Computed values

| Formula | Symmetry | Case | expt. | Functional | Remark | Result |
|---|---|---|---|---|---|---|
| Lu2Ni2In | No. 127 | - | - | GGA-PBE | - | density 10.11 g/cm³; mean NN distance 2.707 Å; cell length a 7.376 Å; c 3.514 Å; ⟨d⟩ from the Lu site to its 6 NNs 2.803 Å |
| ScInO2Se | No. 10 | at 5 GPa | - | GGA-PBEsol | - | cell length a 4.145 Å; lattice parameter b 3.350 Å; c 6.002 Å; density 5.698 g/cm³; mean NN distance 2.146 Å; shortest Sc–X distance (X in the first shell) 1.976 Å |
| TiRhAl2 | No. 26 | - | - | PET-OMat-S (machine-learned potential) | - | V/N 15.0 Å³ per atom |
| beta-trisilicon tetranitride | - | initial space group P63/m | density = 3190 kg/m³ (β, theoretical pore-free density), a = 7.606, c = 2.909 Å (β) | GGA-PBEsol | - | density 3.177 g/cm³; mean NN distance 1.737 Å; cell length a 7.627 Å; c 2.911 Å; minimum distance from Si to any other atom 1.734 Å |
| LiBaGaF6 | No. 162 | - | - | PBE+D3(BJ) | doubtful: it includes the strain energy of another functional's geometry | energy relative to the ordered P-31c structure 302.9 meV per atom |
| cubic K2SiF6 | Fm-3m | +1% biaxial strain in the (001) plane | unstrained K2SiF6 (hieratite, Fm-3m): refractive index = 1.34 (at 589 nm) | r²SCAN | - | lowest ω_opt(Γ) (< 0 if imaginary) 61.05 1/cm; average high-frequency dielectric constant 1.854; n_avg (long-wavelength limit, mean over directions) 1.362; Δn (ne − no) -0.001 |
| LuTiO3Cl | No. 12 | (010) in-plane biaxial strain of +1.6% | - | PET-MAD-S 1.6 (machine-learned potential) | - | V/N 14.8 Å³ per atom |
| Sb2WO6 | Aea2 | -1% biaxial strain in the (001) plane | - | LDA | - | elastic strain energy 1.807 meV per atom; average in-plane stress (tensile positive) -2.256 GPa |
| hafnium(IV) telluride | No. 164 | - | - | optB88-vdW | - | DOS within ~0.2 eV of EF 0.192 states/eV per atom; mean Fermi speed 3.779 10⁵ m/s |
| Y2InN3 | P-3m1 | -2% uniaxial strain along [0001] | - | PET-OMAD-S (machine-learned potential) | - | elastic strain energy 4.677 meV per atom; uniaxial tensile stress (negative in compression) -5.400 GPa |
| Ga2SbAs | No. 25 | - | GaAs0.5Sb0.5 (alloy, F-43m): band gap = 0.81 eV | HSE06+D3(BJ) | doubtful: the step to a band edge, which was taken from another method's bands, may not hold here | theoretical band-gap energy 0.00 eV |
| LuSc2AlN4 | No. 119 | - | - | revTPSS | doubtful: it includes the strain energy of another functional's geometry | formation enthalpy -1.69 eV atom⁻¹ |
| SnZnO2 | No. 99 | - | - | PBE+D3 | - | V/N 15.5 Å³ per atom |
| TaSbO5 | No. 65 | - | - | r2SCAN+rVV10 | - | V/N 18.3 Å³ per atom |
| CdHgZnS3 | No. 156 | (0001) in-plane biaxial strain of +2% | - | Stillinger-Weber (force field) | - | elastic strain energy 7.860 meV per atom; average in-plane stress (tensile positive) 2.655 GPa |
| HoCo9Hg2 | No. 127 | - | - | GGA-PBE | - | formation enthalpy 0.07 eV atom⁻¹ |